First-principles data

2×1-reconstructed Si₀.₅Ge₀.₅(100) surface, one H per dimer atom, etch step (*Ge)GeF3 + HF(g) + H2O(g) → *GeH + GeF4(g) + H2O(g) (HF breaking the last Ge-Ge back bond, with H2O as the proton's relay; once the site has reacted with 2 HF), 1.22 nm² supercell | RPBE//r2SCAN+rVV10 (remark: r2SCAN+rVV10 missed its lab check on barriers; one random arrangement of the alloy) | intrinsic activation energy (relative to the adsorbed reactant): 2.38 eV | E_TS − E_separated reactants: 2.07 eV | backward barrier from the adsorbed product state: 0.88 eV
H-terminated Si(100)-(2×1), one H per dimer atom, etch step (*Si)2(*SiH)SiF + HF(g) + NH3(g) → (*Si)2SiF2 + *SiH2 + NH3(g) (HF breaking the Si-Si dimer bond, with NH3 as the proton's relay), 1.18 nm² supercell | HSE06-D3(BJ)//r2SCAN+rVV10 (remark: r2SCAN+rVV10 missed its lab check on barriers; a higher saddle may lie on the way; the saddle covers only a later part of the step) | intrinsic activation energy (relative to the adsorbed reactant): 0.44 eV | E_TS − E_separated reactants: -0.46 eV
clean Si(001)-2×1, with its top layer of Ge, reaction P (second layer) + Ge (top layer) → P (top layer) + Ge (second layer) (direct exchange between the top two layers; the two bonded atoms swap places directly, with no adatom or vacancy to help), 2.36 nm² cell | r2SCAN+rVV10 (remark: not checked against measurements) | E_act: 1.93 eV | reverse barrier height E_b,rev: 2.10 eV
Cl-covered Ge(111), reaction SiCl2(g) + Cl* → SiCl3* (insertion in a surface bond) at a surface Ge atom, 1.25 nm² cell | HSE06-D3(BJ)//r2SCAN+rVV10 with a ωB97M-V cluster correction (remark: not checked against measurements) | activation barrier from the adsorbed state: 0.59 eV | E_TS − E(separated reactants): 0.26 eV | reverse barrier height E_b,rev: 1.72 eV | energetic span of the reaction path (largest rise from any state to a later one): 0.59 eV
β-Si₃N₄(0001) with 6.0 × 10¹⁴ cm⁻² OH and 6.0 × 10¹⁴ cm⁻² NH, reaction Ru(tmm)(CO)3 → Ru(tmm)(CO)2* + CO (Ru(tmm)(CO)3 = tricarbonyl(trimethylenemethane)ruthenium), surface cell area 1.50 nm² | rev-vdW-DF2//r2SCAN+rVV10 (remark: r2SCAN+rVV10 missed its lab check on barriers; the slab has a lower form) | E_a from the adsorbed state: 1.73 eV | energy of the transition state with respect to the separated reactants: 1.23 eV
bare (110) face of NiAl, reaction Mo(CO)6 → Mo(CO)5* + CO*, surface cell area 0.92 nm² | optB88-vdW//r2SCAN+rVV10 (remark: r2SCAN+rVV10 missed its lab check on barriers) | E_a from the adsorbed state: 0.02 eV | energy of the transition state with respect to the separated reactants: -0.37 eV
a-Si:H with C_H = 10 at.% (simulation cell: H₁₂Si₁₀₈), reaction Si-Si + NH3 → Si-NH2 + H-Si of one molecule with one Si-Si bond, at one 2.45 Å bond picked for a low product, with the attacked Si bonded to 1 H and 3 Si, and the leaving Si to 4 Si at angles of 109°, 119° and 122° to the bond | r2SCAN+rVV10 (remark: barely checked against measurements; a learned potential made the glass; other bonds change too; probably about 0.2 eV too low, to judge by coupled cluster on molecules; the highest of 2 saddles; includes the molecule's move from another atom, where it may react more easily) | reaction barrier measured from the molecule's most stable state beside the bond: 1.89 eV
α-quartz SiO2(0001) with 9.7 geminal silanols per nm², etch step (*O)2SiF2 + H2S(g) → (*O)SiF2(SH) + *OH (H2S breaking the Si-O back bond), 1.44 nm² cell | RPBE//r2SCAN+rVV10 (remark: r2SCAN+rVV10 missed its lab check on barriers; a higher saddle may lie on the way) | energy barrier from the adsorbed reactants to the transition state: 2.42 eV | energy of the transition state with respect to the infinitely separated reactants: 2.27 eV | back-reaction barrier: 1.18 eV
fluorinated alpha-Al₂O₃(0001), 15.3 F/nm², ligand transfer F* + AlCl(CH3)2 → Cl* + AlF(CH3)2, which hands Cl to a top Al atom (originally bonded to 3 O and 3 F; already with 2 Cl in place of as many F), 1.37 nm² supercell | rev-vdW-DF2//r2SCAN+rVV10 (remark: r2SCAN+rVV10 missed its lab check on barriers; a lower path may exist; a surface atom is also pulled from its site) | intrinsic activation energy (relative to the adsorbed reactant): 1.51 eV | E_TS − E_separated reactants: 1.16 eV | reverse activation barrier relative to an intermediate: 1.52 eV
hydroxylated monoclinic HfO₂(1̄11) with 2.3×10¹⁴ cm⁻² terminal and 2.3×10¹⁴ cm⁻² bridging OH groups, reaction O-H* + O-Hf(OMe)3* → (O)2Hf(OMe)2* + MeOH (later ligand exchange; following O-H* + Hf(OMe)4 → O-Hf(OMe)3* + MeOH; the grafted Hf is bonded to two O of the surface), 1.31 nm² supercell | ωB97M-V//r2SCAN+rVV10 (remark: r2SCAN+rVV10 missed its lab check on barriers) | E_act: 2.03 eV | backward barrier from the adsorbed products: 0.03 eV | maximum uphill energy along the full pathway through desorption, from any state to any later one: 3.71 eV
amorphous TiO₂ with 4.1 OH per 100 Å² of surface, reaction O-H* + TiCl4 → O-TiCl3* + HCl, surface cell area 1.46 nm² | r2SCAN+rVV10 (remark: this method missed its lab check on barriers; a higher saddle may lie on the way; one patch of a glass that a learned potential made; the adsorbed molecule has a nearly broken bond) | E_a from the adsorbed state: 0.48 eV
Si(001)-(2×1):H (H-capped apart from the reacting sites, first atom dimer-bonded to one C), reaction Cl* + H* → HCl(g) (recombinative desorption) at neighbouring atoms of two dimers in one row (Si-Cl and Si-H), 2.36 nm² supercell | HSE06-D3(BJ)//r2SCAN+rVV10 with a ωB97M-V cluster correction (remark: r2SCAN+rVV10 missed its lab check on barriers; a state with two lone dangling bonds may have a lower, spin-polarized form; the saddle may be that of another motion) | E_act: 3.31 eV | backward barrier from the adsorbed products: 0.08 eV
amorphous Ta₂O₅ with 4.7 OH per 100 Å² of surface, reaction C6H6N* + H2 → aniline + H* at a full inhibitor layer of aniline (bound by aniline + OH* → C6H6N* + H2O; 3.9 per nm²), surface cell area 1.27 nm² | rev-vdW-DF2//r2SCAN+rVV10 (remark: r2SCAN+rVV10 missed its lab check on layers' densities and losses; one patch of a glass that a learned potential made; the slab has a lower form) | E_a from the adsorbed state: 1.23 eV | energy of the transition state with respect to the separated reactants: 1.19 eV | reaction energy from the separated reactants to the adsorbed products: 0.82 eV | ΔE_r for non-interacting reactants going to non-interacting products: 1.39 eV | desorption energy of the gaseous by-product: 0.58 eV
clean Cu(111), reaction C2H3O2* + H2 → AcOH + H* at a full inhibitor layer of acetic acid (bound by AcOH → C2H3O2* + ½ H2; 6.7 per nm²), surface cell area 1.48 nm² | RPBE//r2SCAN+rVV10 (remark: r2SCAN+rVV10 missed its lab check on layers' densities and losses; a higher saddle may lie on the way; other bonds change too) | E_a from the adsorbed state: 0.79 eV | energy of the transition state with respect to the separated reactants: 1.07 eV
bare TiN(100), reaction [C6H6N]* + Ru(EtCp)2 → EtCp* + [C6H6N]Ru(EtCp)* (Ru(EtCp)2 = bis(ethylcyclopentadienyl)ruthenium) at a full inhibitor layer of aniline (bound by aniline → C6H6N* + ½ H2; 4.5 per nm²), less one molecule per cell,, 1.78 nm² cell | r2SCAN+rVV10 (remark: not checked against measurements; a lower path may exist; from a constrained structure, not a true saddle; its electronic state is in doubt) | E_a from the adsorbed state: 5.03 eV
bare Ru(0001), reaction Hthd → C11H19O2* + H* (by C-H scission; Hthd = 2,2,6,6-tetramethyl-3,5-heptanedione (enol)), 1.57 nm² cell | rev-vdW-DF2//r2SCAN+rVV10 (remark: r2SCAN+rVV10 missed its lab check on barriers) | E_a from the adsorbed state: 0.46 eV | energy of the transition state with respect to the separated reactants: -1.43 eV
H-covered Si(001)-2×1, with one P atom just under the site, reaction SiCl2(g) + H* → SiHCl2* (insertion in a surface bond) at a surface Si atom, 2.36 nm² supercell | HSE06-D3(BJ)//r2SCAN+rVV10 (remark: not checked against measurements; a barrierless path may exist; its electronic state is in doubt; other bonds change too) | forward barrier from the beginning of the reaction path: 0.64 eV | E_TS − E(separated reactants): -0.55 eV | reverse barrier height E_b,rev: 1.58 eV